First-principles data

formula, symmetry, method, remark, enthalpy of formation [eV/atom]
In4AlP4Sb, No. 160, PET-MAD-S 1.6 (machine-learned potential), -, -0.36
BVO4, No. 82, DFT-PBEsol, -, -2.39
HfHgCu4, F-43m, r²SCAN-L, -, -0.08
CdSbO2Cl, P21/m, SevenNet-0+D3(BJ) (machine-learned potential), -, -1.36
Hf2PtSe6, No. 148, rVV10, -, -0.91
AlScIn2N4, No. 10, DFT-PBEsol, -, -0.68
NaAu2Cl3, I4/mmm, DFT-PBEsol, -, -0.49
CaMgIn, No. 129, PET-OMat-S (machine-learned potential), -, -0.34
LaSbO4, I41/a, WC, doubtful: it includes the strain energy of another functional's geometry, -2.36
ZrRhPt, P63/mmc, DFT-PBEsol, -, -0.89
PbHg3S4, No. 121, WC, doubtful: it includes the strain energy of another functional's geometry, -0.21
Al4Sb3As, No. 221, DFT-PBEsol, -, 0.01
La3TlZn2, No. 164, PET-OMat-S (machine-learned potential), -, -0.34
RuMo3C2N2, No. 164, DFT (LDA), doubtful: it includes the strain energy of another functional's geometry, -0.50
Hf10ZnCd, No. 139, hybrid DFT (HSE06), -, 0.01
Sn2SSe, No. 166, PET-OMAD-S (machine-learned potential), -, -0.45
GeTl2Se2O8, No. 166, SevenNet-l3i5 (machine-learned potential), -, -0.76
Pt3Sn4, No. 12, r²SCAN+SOC, doubtful: it includes the strain energy of another functional's geometry, -0.44
Pb4CdTe5, R-3m, DFT (r2SCAN), -, -0.48
BaSrZr2O6, No. 187, MACE-MPA-0 (machine-learned potential), -, -3.30
MoRh3Al2, No. 123, SevenNet-l3i5 (machine-learned potential), -, -0.74
AuCN, P6mm, DFT (r2SCAN), doubtful: it includes the strain energy of another functional's geometry, 0.32
TaVMoS6, No. 156, rVV10, -, -1.03
Zn4SSe2Te, No. 25, DFT (LDA), -, -0.65
SrCaAuP, No. 216, DFT-PBEsol, -, -0.89
Cd3Mn3Se4Te2, No. 156, DFT (r2SCAN), not the ground state, -0.72
Y3CuSe6, No. 2, DFT (LDA), -, -1.39
RbBrF2, No. 194, revTPSS, -, -1.80
InGa4Sb3Te3, Pmm2, DFT-PBEsol, -, -0.16
BaGeF4, Amm2, RPA@r²SCAN, doubtful: it includes the strain energy of another functional's geometry, -3.04
Hf2VS2Se4, P3m1, MACE-MPA-0 (machine-learned potential), doubtful: it includes the strain energy of another functional's geometry, -1.14
Po3TeSe8, No. 10, PBEsol+D3(BJ)+SOC, doubtful: it includes the strain energy of another functional's geometry, 0.00